First-principles data

When cubic YScCu$_2$ (space group Fm-3m) is calculated with DFT-PBE, the net spin moment is 0.00 Bohr magnetons per atom.
We ran DFT-r2SCAN on PtIn (space group Immm) and found that its net spin moment is 0.00 Bohr magnetons per atom.
When Na3O(NO2) (space group P-421m) is calculated with DFT-r2SCAN, the net spin moment is 0.00 Bohr magnetons per atom.
When orthorhombic Na$_7$B$_3$N$_3$Cl$_7$ (space group Pmm2) is calculated with DFT-r2SCAN, the net spin moment is 0.00 Bohr magnetons per atom.
When monoclinic AcPt$_2$Pb$_2$ (space group P2$_1$/m) is calculated with DFT-r2SCAN, the net spin moment is 0.00 Bohr magnetons per atom.
When rhombohedral Ba$_{11}$Te$_9$Cl$_4$ (space group R-3m) is calculated with r2SCAN+rVV10, the net spin moment is 0.00 Bohr magnetons per atom.
When Cd2As2O7 (space group Fd-3m) is calculated with DFT-r2SCAN, the net spin moment is 0.00 Bohr magnetons per atom.
When monoclinic HgSeSO$_7$ (space group P2$_1$) is calculated with HSE06+D3, the net spin moment is 0.00 Bohr magnetons per atom.
When Mn3Ni4Sb3 (space group Imm2) is calculated with DFT-r2SCAN, the net spin moment is 1.24 Bohr magnetons per atom.
We ran DFT-r2SCAN on hexagonal Sc$_2$(HPO$_3$)$_3$ (space group P6$_3$/m) and found that its net spin moment is 0.00 Bohr magnetons per atom.
When demicheleite-(Br) (BiSBr) (space group Pnma) is calculated with r2SCAN+rVV10, the net spin moment is 0.00 Bohr magnetons per atom.
When tetragonal GaZrSe (space group P4/nmm) is calculated with r2SCAN+rVV10, the net spin moment is 0.00 Bohr magnetons per atom.
We ran DFT-r2SCAN on orthorhombic IrPtSi (space group Pnma) and found that its net spin moment is 0.00 Bohr magnetons per atom.
When orthorhombic Lu$_2$BeO$_4$ (space group Pnma) is calculated with DFT-r2SCAN, the net spin moment is 0.00 Bohr magnetons per atom.
When rock-salt YSb is calculated with DFT-PBE, the net spin moment is 0.00 Bohr magnetons per atom.
We ran r2SCAN+rVV10 on monoclinic CsCuAu$_2$S$_2$ (space group C2/m) and found that its net spin moment is 0.00 Bohr magnetons per atom.